CoMnCrO4 in P4122, no. 91 (at 600 K) was studied in r2SCAN+U, where its frequency below which heat is carried in 100 nm grains (50%) equals 94 cm-1 and its frequency below which heat is carried in 100 nm grains (90%) equals 213 cm-1.

ZnMn(CO3)2 in R-3, no. 148 (at 600 K) was studied in r2SCAN+U, where its frequency below which heat is carried in 100 nm grains (50%) equals 100 cm-1 and its frequency below which heat is carried in 100 nm grains (90%) equals 264 cm-1.

Sr2Fe2OS2F2 in I4/mmm, no. 139 (at 300 K) was studied in DFT (r2SCAN), where its frequency below which heat is carried in 100 nm grains (50%) equals 83 cm-1 and its frequency below which heat is carried in 100 nm grains (90%) equals 259 cm-1.

Within r2SCAN+rVV10, Ga2Te3 (gallium(III) telluride) in Imm2, no. 44 (at 600 K) is found to have a frequency below which heat is carried in 100 nm grains (50%) of 42 cm-1 and a frequency below which heat is carried in 100 nm grains (90%) of 77 cm-1.

Within DFT (r2SCAN), spinel MnSc2S4 (at 300 K) is found to have a frequency below which heat is carried in 100 nm grains (50%) of 69 cm-1 and a frequency below which heat is carried in 100 nm grains (90%) of 190 cm-1.

La2S3 in Pnma (at 300 K) was studied in r2SCAN+rVV10, where its frequency below which heat is carried in 100 nm grains (50%) equals 65 cm-1 and its frequency below which heat is carried in 100 nm grains (90%) equals 136 cm-1.

AlH3 (aluminum hydride) in Fd-3m, no. 227 (at 300 K) was studied in DFT (r2SCAN), where its frequency below which heat is carried in 100 nm grains (50%) equals 132 cm-1 and its frequency below which heat is carried in 100 nm grains (90%) equals 247 cm-1.

Within r2SCAN+U, AgMn3O8 in C2/m (at 300 K) is found to have a frequency below which heat is carried in 100 nm grains (50%) of 74 cm-1 and a frequency below which heat is carried in 100 nm grains (90%) of 231 cm-1.

Within DFT (r2SCAN), Cu3ScO6 in Cmmm, no. 65 (at 300 K) is found to have a frequency below which heat is carried in 100 nm grains (50%) of 101 cm-1 and a frequency below which heat is carried in 100 nm grains (90%) of 329 cm-1.

Ba4GaSbO8 in Cmmm, no. 65 (at 600 K) was studied in DFT (r2SCAN), where its frequency below which heat is carried in 100 nm grains (50%) equals 60 cm-1 and its frequency below which heat is carried in 100 nm grains (90%) equals 362 cm-1.

KSmHP3O10 in P-1, no. 2 (at 300 K) was studied in DFT (r2SCAN), where its frequency below which heat is carried in 100 nm grains (50%) equals 44 cm-1 and its frequency below which heat is carried in 100 nm grains (90%) equals 207 cm-1.

Ba2LaSbO6 in R-3, no. 148 (at 300 K) was studied in DFT (r2SCAN), where its frequency below which heat is carried in 100 nm grains (50%) equals 126 cm-1 and its frequency below which heat is carried in 100 nm grains (90%) equals 388 cm-1.